HSE06 hybrid DFT predicts that tetragonal Os2PbO6 in No. 123 has a largest local moment of 1.05 μ_B and a spontaneous magnetization of 0.00 T.
r²SCAN+U predicts that trigonal InFeNiZnO5 in No. 156 has a largest local moment of 3.77 μ_B, a spontaneous magnetization of 0.00 T and a FM stabilisation energy against the most favourable competing order of -117 meV per magnetic atom.
r²SCAN+U predicts that triclinic FeNiHTeO6 in No. 1 has a largest local moment of 3.95 μ_B, a spontaneous magnetization of 0.35 T and a FM stabilisation energy against the most favourable competing order of -37 meV per magnetic atom.
r²SCAN+U+rVV10 gives hexagonal molybdenum(III) bromide in No. 193 a largest local moment of 2.25 μ_B, a spontaneous magnetization of 0.00 T and a FM stabilisation energy against the most favourable competing order of -128 meV per magnetic atom.
r²SCAN+U+rVV10 gives monoclinic VNb2O7 in No. 15 (remark: the magnetic order is undecided) a largest local moment of 0.85 μ_B, a spontaneous magnetization of 0.10 T and a FM stabilisation energy against the most favourable competing order of 0.0 meV per magnetic atom.
r2SCAN meta-GGA predicts that tetragonal Pd9Te in No. 129 (remark: the magnetic order is undecided) has a largest local moment of 0.45 μ_B, a spontaneous magnetization of 0.00 T, a spin polarization ratio at the Fermi energy (absolute value) of 0.00 % and a FM stabilisation energy against the most favourable competing order of 0.0 meV per magnetic atom.
r²SCAN+U predicts that monoclinic CrNiAc2O6 in No. 12 has a largest local moment of 1.76 μ_B, a spontaneous magnetization of 0.38 T and a FM stabilisation energy against the most favourable competing order of 18 meV per magnetic atom.
r²SCAN+rVV10 predicts that triclinic WFe2Cu2S5 in No. 2 has a largest local moment of 3.28 μ_B, a spontaneous magnetization of 0.01 T and a spin polarization ratio at the Fermi energy (absolute value) of 47 %.
r2SCAN meta-GGA predicts that Cr3Si-type PtV3 has a largest local moment of 0.71 μ_B, a spontaneous magnetization of 0.00 T, a spin polarization ratio at the Fermi energy (absolute value) of 0.00 % and a FM stabilisation energy against the most favourable competing order of -19 meV per magnetic atom.
DFT (PBEsol) predicts that Ti15MnC13 in R3m has a largest local moment of 1.79 μ_B, a spontaneous magnetization of 0.00 T, a spin polarization ratio at the Fermi energy (absolute value) of 0.00 % and a FM stabilisation energy against the most favourable competing order of -16 meV per magnetic atom.
r²SCAN+U gives Mg2Cd5FeSn4O16 in P2 a largest local moment of 3.49 μ_B, a spontaneous magnetization of 0.00 T and a FM stabilisation energy against the most favourable competing order of -2 meV per magnetic atom.
r2SCAN meta-GGA gives cubic VCu4Se4 in No. 215 a largest local moment of 1.32 μ_B, a spontaneous magnetization of 0.00 T, a spin polarization ratio at the Fermi energy (absolute value) of 0.00 % and a FM stabilisation energy against the most favourable competing order of -7 meV per magnetic atom.
r²SCAN+rVV10 gives trigonal NiSb2Te5 in No. 164 (remark: the magnetic order is undecided) a largest local moment of 0.33 μ_B, a spontaneous magnetization of 0.01 T, a spin polarization ratio at the Fermi energy (absolute value) of 15 % and a FM stabilisation energy against the most favourable competing order of 0.0 meV per magnetic atom.
r²SCAN+rVV10 gives trigonal MoCrGaTe4 in No. 156 (remark: the magnetic order is undecided) a largest local moment of 3.84 μ_B, a spontaneous magnetization of 0.20 T, a spin polarization ratio at the Fermi energy (absolute value) of 96 % and a FM stabilisation energy against the most favourable competing order of 0.0 meV per magnetic atom.
r2SCAN meta-GGA predicts that hexagonal CrLu3Pr3SbTe in No. 189 (remark: 4f moments left out) has a largest local moment of 3.46 μ_B, a spontaneous magnetization of 0.00 T, a spin polarization ratio at the Fermi energy (absolute value) of 0.00 % and a FM stabilisation energy against the most favourable competing order of -37 meV per magnetic atom.
r2SCAN meta-GGA predicts that monoclinic Nb2FeNiLaCa2SrO12 in No. 9 has a largest local moment of 3.77 μ_B, a spontaneous magnetization of 0.00 T and a FM stabilisation energy against the most favourable competing order of -98 meV per magnetic atom.